Q: What does r2SCAN+D3(BJ)-ATM give for a neutral vacancy on the B sublattice (v(B)) (site 2 of 2) in B8 Sc1 V3 (P6/mmm, hexagonal) (simulation box of 48 atoms)?
A: The density of electronic states g(E) within roughly 0.4 eV on either side of the Fermi level is 0.280 states/eV per atom.

Q: What does PBEsol give for a neutral Ni vacancy in PtNiAl2 (I-4m2) (36-atom cell)?
A: The density of electronic states g(E) within roughly 0.4 eV on either side of the Fermi level is 0.271 states/eV per atom.

Q: What does PBEsol give for a neutral vacancy on the Sn sublattice (V(Sn)) in Ag1 Sn1 Y2 (P4/mmm, tetragonal) (simulation box of 32 atoms)?
A: The density of electronic states g(E) within roughly 0.4 eV on either side of the Fermi level is 0.876 states/eV per atom.

Task: estimate the r2SCAN result for Mn incorporated on the Nb sublattice (Mn(Nb)) in Nb1 Si2 Ta2 (P4/mbm, tetragonal) (1/6 substitution).
Answer: density of electronic states g(E) within roughly 0.4 eV on either side of the Fermi level 0.459 states/eV per atom, spin polarisation of the electronic states near the Fermi level -2.29 %, total spin magnetic moment of the cell 4.076 μ_B and largest atomic spin magnetic moment 3.584 μ_B

Q: What does r2SCAN give for Fe substituting for Ge in AgGeSiP3 (Cm) (25% Fe)?
A: The density of electronic states g(E) within roughly 0.4 eV on either side of the Fermi level is 0.190 states/eV per atom and the spin polarisation of the electronic states near the Fermi level is -16.05 %.

Q: What does r2SCAN give for a neutral Rh-on-Al antisite (site 1 of 2) in RhNiAl2 (P4/mmm) (24-atom cell) (remark: doubtful: the average over energy may be far from the value at the Fermi level itself, and can even change the other way)?
A: The density of electronic states g(E) within roughly 0.4 eV on either side of the Fermi level is 0.489 states/eV per atom.

Task: estimate the HSE06 result for Pb incorporated on the Sn sublattice (Pb(Sn)) (3-fold site) in S1 Sn1 Te1 (R3m, rhombohedral) (1/8 substitution).
Answer: density of electronic states g(E) within roughly 0.4 eV on either side of the Fermi level 0.217 states/eV per atom

Task: estimate the SOGGA result for In7 Pd3 (Im-3m, cubic).
Answer: density of electronic states g(E) within roughly 0.4 eV on either side of the Fermi level 0.234 states/eV per atom

Task: estimate the PBEsol result for a neutral Y-on-Al antisite in Y2PtAl (P4/mmm) (32-atom cell).
Answer: density of electronic states g(E) within roughly 0.4 eV on either side of the Fermi level 0.627 states/eV per atom

Q: What does PBEsol give for Ti2Cr2AlGa11 (Fmm2)?
A: The density of electronic states g(E) within roughly 0.4 eV on either side of the Fermi level is 0.405 states/eV per atom, the spin polarisation of the electronic states near the Fermi level is 4.12 %, the largest atomic spin magnetic moment is 1.866 μ_B and the formation energy referenced to the P4/mmm phases of TiCrAl6 and TiCrGa6 is -3.984 meV/atom.

Task: estimate the v2-sregTM result for a neutral interstitial He atom (He(i)) in Al3 Mg1 Rh4 (P4/mmm, tetragonal) (simulation box of 32 atoms).
Answer: density of electronic states g(E) within roughly 0.4 eV on either side of the Fermi level 0.198 states/eV per atom

Q: What does v2-sregTM give for Rh incorporated on the Co sublattice (Rh(Co)) in A15 V3Co (1/8 substitution)?
A: The density of electronic states g(E) within roughly 0.4 eV on either side of the Fermi level is 1.010 states/eV per atom.